DFT results

When the Ir-Cu-Al compound IrCuAl2 (Fm-3m) is calculated with optB88-vdW, the DOS within ~0.4 eV of E_F is 0.373 states/eV per atom.
When a neutral Se-on-Te antisite (site 1 of 2) in La8Bi3Te4Se (R-3m) (32-atom cell) is calculated with r2SCAN+D3(BJ), the DOS within ~0.4 eV of E_F is 0.554 states/eV per atom.